r²SCAN ΔSCF on r²SCAN+rVV10 geometries run on bare Ir(111), surface Ir atom (bonded to 9 Ir, and to Cl of the adsorbate; level with the adsorbate-free surface's top heavy atom; one of 3 alike) beside reacted SiMe3Cl (split into C3H9Si (on Ir) and Cl (on Ir)), coverage 0.98 per nm² (remark: its lab check passed, but had no case like this; other products may be lower) finished: Ir 4f7/2 core-level binding energy relative to EF (calibrated against one experimental peak) = 60.44 eV, Ir 4f7/2 BE shift from the substrate signal = -0.37 eV, Ir 4f7/2 initial-state shift vs. the substrate line = -0.36 eV, screening component of the substrate-referenced iridium 4f7/2 binding-energy shift = -0.01 eV